First-principles data

When Mo-substituted orthorhombic Pca2_1 HfO2 (Mo on 12.5% of cation sites) compensated by vacancies on 6.25% of cation sites (stress-free, one quasi-random Hf26Mo4O64 cell, single domain, axis 1 the long one and 3 along the polarization as counted from fluorite) is calculated with GGA-PBEsol (remark: not checked against measurements; uncertain, as one strain is very soft), the piezoelectric tensor component d31 is -11.1 pm/V, the piezoelectric tensor component d32 is -4.4 pm/V, the piezoelectric tensor component d15 is -13.8 pm/V and the piezoelectric tensor component d24 is 10.2 pm/V.
When Cl incorporated on the N sublattice in Al7 B1 N8 (space group No. 8) (an ordered alloy, on the 2a site with 1 B + 3 Al neighbours at a mean 1.83 Å) is calculated with r2SCAN meta-GGA (remark: this charge state isn't settled; may be far off, from a poor partition), the QTAIM charge of the Cl atom with the defect in the +2 charge state is -0.96 e, the QTAIM charge of the Cl atom with the defect in the 0 charge state is -1.03 e and the QTAIM charge of the Cl atom with the defect in the -2 charge state is -1.02 e.
When Cl3 V1 (space group No. 148) is calculated with optB88-vdW//rev-vdW-DF2 (remark: has imaginary modes; open d shells are described poorly without a U; only collinear orders in a small cell were searched), the net moment m per formula unit is 2 μB and the maximum on-site magnetic moment is 1.86 μB.
We ran transition-state theory on rev-vdW-DF2//r2SCAN+rVV10 (no better than guessing on published processes) on the initial uptake of tricarbonyl(2,3-dimethylbutadiene)ruthenium after the inhibitor acetic acid (100 Pa; a layer with a one-molecule gap in each cell wherever it stays, which leaves SiOCH with none) on bare Ru(0001) versus methylated amorphous SiO2 (a model of SiOCH), with 2.8 Si-CH3 and 1.4 OH per nm² (precursor at 10 Pa) (remark: this method missed its lab check on sticking probabilities; first steps on ideal surfaces, not a film's selectivity; one patch of a glass that a learned potential made; the slab may have a lower form; this approach missed its lab check on selectivity; uptake on Ru(0001) is rough; uptake on SiOCH may be too low) and found that its log10 of the uptake rate ratio of Ru(0001) to SiOCH at 150 °C is -14.4.
When an O atom (bonded to 2 In and 2 Zn; 3.83 Å from the defect) at interstitial H (charge -1; as a hydroxyl; nearest metals Zn at 2.7 Å, In at 2.8 Å, Ga at 2.8 Å, In at 3.0 Å and Zn at 3.1 Å) in amorphous InGaZnO4 with a low mass density of 5.24 g cm⁻³ is calculated with HSE06 on r2SCAN geometries (remark: such values missed their lab check; a learned potential made the glass; metals trap two of the electrons, and in HSE06 such forms are almost never as stable as charge +1; includes a lasting rearrangement of the glass), the ¹⁷O QCC (C_Q) is -2.40 MHz.
We ran rev-vdW-DF2//r2SCAN+rVV10 on H2O adsorbed on a full inhibitor layer of methoxytrimethylsilane (bound by SiMe3(OMe) + H* → SiC3H9* + CH4O; 2.5 per nm²) on a-HfO2 with an OH site density of 6.7 sites/nm² (1.19 nm² cell) (remark: r2SCAN+rVV10 missed its lab check on layers' densities and losses; one patch of a glass that a learned potential made) and found that its energy change on adsorption of the intact molecule (negative if bound) is -0.85 eV.
When an Ir self-interstitial in Al3 Ir1 (space group No. 194) is calculated with r2SCAN meta-GGA (remark: the lattice has imaginary phonons in one or more functionals; a host atom left its site as it relaxed; may depend on the cell's size), the defect relaxation volume (192-site supercell) is 8.0 Å^3 and the nearest defect atom–Al distance is 2.43 Å.
We ran r2SCAN meta-GGA on Bi2 O4 Pd1 (space group No. 108) (r2SCAN structure) (remark: it has a gap, or nearly one, in some functional, so may be no metal) and found that its ρ₀λ product along a (constant mean free path approximation) is 76.6 ×10⁻¹⁶ Ω m², its resistivity–mean free path product for transport along c, constant-λ approximation is 60.7 ×10⁻¹⁶ Ω m² and its ρ0λ from the directionally averaged conductivity in the constant-mean-free-path approximation is 70.5 ×10⁻¹⁶ Ω m².
We ran LDA on r2SCAN+rVV10 geometries on a vacuum-separated ZrO2 (001) slab containing 6 cation planes and constructed from the nonpolar orthorhombic structure (space group Pbcn) (indexed on a 5.0 × 5.6 × 5.2 Å cell, bare) (remark: not checked against measurements; the Pbcn crystal isn't quite a minimum; the film left that phase as it relaxed, and what it became depends on the search) and found that its surface excess energy per unit area relative to the parent crystal, averaged over both sides is 1.496 J/m², its energy with respect to the bulk monoclinic (P21/c) phase is 637.7 meV per cation and its abs. face-to-face vacuum-level offset is 0.00 eV.
We ran rev-vdW-DF2//r2SCAN+rVV10 on the etch step *AuCl2 + *Cl → AuCl3(g) (the Au is an adatom, and takes Cl from the terrace) on Au(111) with 5.2 Cl per nm² on its terrace (1.16 nm² cell) (remark: not checked against measurements; the saddle may be that of another motion) and found that its ΔE‡ is 0.78 eV, its reverse reaction barrier with the products still adsorbed is 0.19 eV and its Ea,overall (largest rise from any state to a later one, incl. desorption) is 3.03 eV.
When an excess hydrogen atom in a-Ti35Si22N43 (in one cell, at the most stable site, with nearby atoms Ti 1.82, Ti 1.90, Ti 2.07 Å away, without zero-point energy) is calculated with r2SCAN meta-GGA (remark: not checked against measurements; a learned potential made the glass), the energy change per atom on dissolving from H2 gas into the most stable site is -0.59 eV.
When B incorporated on the N sublattice in C1 N4 Si2 (space group No. 41) (on the 8b site with 1 C neighbours at a mean 1.21 Å) is calculated with r2SCAN with HSE06 band edges, the highest stable defect charge state is 2 e.
When O on C's site in C (space group Fd-3m) (charge -1, spin 1/2, about Cs symmetry) is calculated with PBEsol on HSE06 geometries, the spin population summed over all C atoms is 0.91 electrons and the spin population summed over all O atoms is 0.09 electrons.
When the gas-phase reaction SiMe3(OMe) → SiMe3 + OMe is calculated with ωB97M-V//PBE0-D3(BJ) (remark: not checked against measurements), the BDE at 298 K is 492.1 kJ mol⁻¹, the ΔrG (298 K, 1 bar) is 443 kJ mol⁻¹, the ΔrG (500 K, 1 bar) is 408 kJ mol⁻¹ and the ΔrG (700 K, 1 bar) is 373 kJ mol⁻¹.
When AsH3 adsorbed on amorphous Si3N4 with 4.3 NH2 and 4.3 NH per nm² (1.16 nm² cell) is calculated with transition-state theory on rev-vdW-DF2//r2SCAN+rVV10 (remark: not checked against measurements; one patch of a glass that a learned potential made; the slab has a lower form), the activation energy of non-dissociative desorption at 250 °C (Arrhenius) is 0.21 eV, the log10 of the molecular desorption rate constant in s⁻¹ at 150 °C is 12.4 and the log10 of the molecular desorption rate constant in s⁻¹ at 250 °C is 12.9.
When the reaction O-H* + MoO2Cl2 → O-MoO2Cl* + HCl at a full inhibitor layer of pivalic acid (bound by tBuCOOH + OH* → C5H9O2* + H2O; 2.8 per nm²) on a-SiO2 with an OH site density of 4.1 sites/nm² (1.45 nm² cell) is calculated with rev-vdW-DF2//r2SCAN+rVV10 (remark: not checked against measurements; one patch of a glass that a learned potential made; the slab has a lower form), the ETS relative to the separated reactants is 0.25 eV, the energy barrier with respect to the adsorbed state is 0.74 eV, the ΔE_rxn (separated reactants → adsorbed products) is 0.06 eV and the reaction energy from the separated reactants to the separated products is -0.07 eV.
When the gas-phase electron-impact dissociative ionization e + GaH3(CO) → GaH2(CO)⁺ + H + 2e is calculated with ωB97M-V//ωB97X-D3(BJ) (remark: not checked against measurements), the Eth (thermochemical, 0 K) is 9.94 eV.
When an ordered monolayer of the carboxylic acid C13H26O2 (R-COOH → RCOO* + ½ H2, R = dodecyl) on clean Ru(0001) single-crystal surface (5.29 molecules per nm², 1 per cell) is calculated with optB88-vdW on rev-vdW-DF2 geometries (remark: not checked against measurements), the SAM formation energy per molecule vs the unfunctionalized surface and gas-phase precursor (negative if exothermic) is -2.68 eV.
We ran optB88-vdW//rev-vdW-DF2 on CHCCHCHC on Cu(111) (remark: the same calculation in rev-vdW-DF2 missed its lab check) and found that its formation energy w.r.t. CH4(g) + H2(g) is 8.05 eV.
We ran ωB97X-D3(BJ) on gaseous Si2H5Cl (name: chlorodisilane) and found that its E_ZPE is 1.195 eV, its lowest harmonic vibrational wavenumber is 106 cm^-1 and its highest vibrational frequency in the harmonic approximation is 2265 cm^-1.
When the [001]-oriented step edge on the (110) face of Si2 W1 (C11b structure, unreconstructed, one layer high, from the vicinal (530) surface with terraces 9.1 Å wide, mean over the Si atoms with 6 neighbours within 3.13 Å) is calculated with GGA-PBEsol, the atomic shift from the bulk-truncated position perpendicular to the vicinal plane (positive toward the vacuum) is 0.01 Å and the mean bond strain with respect to the bulk crystal is -0.1 %.
When the gas-phase reaction Cu(OEt) → Cu(OH) + C2H4 is calculated with r2SCAN-D4//PBE0-D3(BJ) (remark: not checked against measurements), the enthalpy of activation, ΔH‡, at T = 298 K for one step is 193.1 kJ mol⁻¹.
We ran r2SCAN ΔSCF on an O atom (neighbours Ga at 1.88 Å (which has 4 O), Zn at 2.17 Å (4 O), In at 2.20 Å (6 O), In at 2.23 Å (5 O); 2.69 Å from the defect) at an O vacancy (charge +2; the missing O was bonded to 3 In and 1 Ga; nearest metals Ga at 2.1 Å, In at 2.5 Å, In at 2.5 Å, In at 2.7 Å and In at 3.3 Å) in non-crystalline In–Ga–Zn oxide with [In]:[Ga]:[Zn] = 3:1:1 (remark: not checked against measurements; a learned potential made the glass; without the cell's charged background, about 0.2 eV higher per unit of positive charge) and found that its O 1s binding energy relative to the average for oxygen in the defect-free film is 0.56 eV.
When H_i near the interfaces of the Hf0.5Zr0.5O2/SiO2/Si(001) stack (6.5 Å into the Si from interface 1, the upper (001) face of Si against SiO2, bonded to 2 Si at charge +1, bonded to 1 Si at charge -1) is calculated with HSE06 hybrid DFT (remark: one site in one model), the net spin polarization N↑ − N↓ in charge state 0 is 1 μB, the minimum bond length at the H atom (H–Si bond), charge state 0 is 1.616 Å, the intrinsic atomic orbital (IAO) partial charge of H in charge state 0 is -0.11 e and the maximum on-site spin moment from Hirshfeld partitioning, on Si, charge state 0 is 0.19 μB.
We ran LAK on r2SCAN geometries on a Ga atom (bonded to 4 O; 2.74 Å from the defect) at an O vacancy (charge +2; the missing O was bonded to 1 In, 1 Ga and 1 Zn; nearest metals In at 2.3 Å, Zn at 2.5 Å, Ga at 2.7 Å, In at 3.4 Å and In at 3.5 Å) in non-crystalline In–Ga–Zn oxide with [In]:[Ga]:[Zn] = 1:1:4 (remark: such values missed their lab check; a learned potential made the glass) and found that its ⁷¹Ga QCC (C_Q) is -19.7 MHz.
When an ordered monolayer of the sulfonic acid C12H26O3S (R-SO3H → RSO3* + ½ H2, R = dodecyl) on bare Co(0001) (3.81 molecules per nm², 1 per cell) is calculated with optB88-vdW on rev-vdW-DF2 geometries (remark: not checked against measurements; uncertain by about 0.2 μB), the change in spin moment of the ferromagnetic slab upon adsorption is 0.1 μB per molecule.
When an F atom (bonded to B, and to Mo of the surface; one of 3 alike) of intact adsorbed BF3 on uncovered (110) face of molybdenum (coverage 0.89 per nm²) is calculated with RPBE ΔSCF on r2SCAN+rVV10 geometries (remark: not checked against measurements), the F 1s core-electron binding energy shift (ΔCEBE) relative to F bound to B in an isolated BF3 molecule once the adsorbate-free substrate's work function is added is -4.14 eV.
We ran ωB97M-V/SMD//B3LYP-D4 on H2SO4-induced splitting of Si(OH)2F-OSiH3 (SiO2 model cluster) at its Si–O bond under aqueous conditions (3 further explicit waters, etchant at 1 mol/L, its parts already together, associative path) (remark: this method missed its lab check) and found that its E_elec(RC) rel. to isolated reactants is -46.2 kJ mol⁻¹, its relative electronic energy of TS1 (Si–O bond forming, separated reactants = 0) is -29.8 kJ mol⁻¹, its electronic energy of adduct IM1 with respect to the separated reactants is -33.3 kJ mol⁻¹, its TS2 electronic energy (H transfer, vs. free reactants) is 3.5 kJ mol⁻¹, its INT2 (adduct) electronic energy relative to infinitely separated reactants is -11.5 kJ mol⁻¹ and its E_elec(TS3, Si–O cleavage) − ΣE_elec(isolated reactants) is -5.0 kJ mol⁻¹.
We ran rev-vdW-DF2 on transfer of one H atom from adsorbed cyclo[CH2CH2CH2CH2CH] to the surface, giving cyclo[CH2CH2CH2CHCH]*, on the silicon-terminated (111) facet of CoSi2 and found that its carbon-hydrogen distance in the activated complex (bond being broken) is 1.67 Å, its magnitude of the TS imaginary frequency with the slab atoms held fixed is 420 cm^-1, its q_Bader(ads) at the TS is -0.36 e and its ZPE correction to Ea,fwd is -0.20 eV.
We ran B2GP-PLYP-D3(BJ)//ωB97X-D3(BJ) on dissociative ionization of gaseous CoF2(OH) to CoF2⁺ + OH + 2e⁻ by electron impact (remark: not checked against measurements) and found that its Eth (thermochemical, 0 K) is 13.23 eV.
When Zn-Mo co-doped wurtzite GaN with 12.5% Zn and 4.17% Mo on the cation sites (stress-free, one quasi-random Ga40Zn6Mo2N48 cell, uniform polarization reversal through the layered hexagonal structure) is calculated with r2SCAN meta-GGA (remark: the same calculation in r2SCAN+rVV10 missed its lab check; real films switch at far lower fields), the intrinsic coercive field for forward switching, from the steepest slope of the energy path is 29.8 MV/cm and the Ec,int from the path's maximum slope, backward direction is 30.4 MV/cm.
We ran GGA-PBEsol on CsCl-type LaZn (r2SCAN structure) (remark: the lattice has imaginary phonons at 295 K in one or more functionals) and found that its resistivity–mean free path product, constant-λ approximation is 11.4 ×10⁻¹⁶ Ω m².